Calculated properties

| crystal | case | functional | remark | result |
|---|---|---|---|---|
| Si (001) (2×1 phase, H-capped elsewhere) | band of the bend of H bonded to two Si (mixed with the bend of SiH bonded to two Si; the higher in wavenumber of 2 such; one mode per cell) at the reacting site after the step Cl* + H* → HCl(g) (with both atoms from the first of two neighbouring top atoms that aren't dimerised (SiH-Cl and SiH-H); each site atom also has an outer H), simulation cell of 2.4 nm² | rev-vdW-DF2 | the product may have lower forms | harmonic frequency ω 792 cm-1 |
| α-cristobalite SiO2(101) with 4.9 single silanols per nm² | band of the bend of CH bonded to two C and Ru (mixed with the C-C stretch of CH bonded to two C and Ru; the highest in wavenumber of 5 such; 2 modes per cell) at the reacting site after the step O-H* + RuCp2 → O-Ru(C5H5)* + CpH, 1.6 nm² cell | r2SCAN+rVV10 | such values missed their lab check in r2SCAN+rVV10; the product may have lower forms | harmonic freq. (intensity-weighted avg.) 1413 cm-1; ν̃_harm with H replaced by ²H 1293 cm-1 |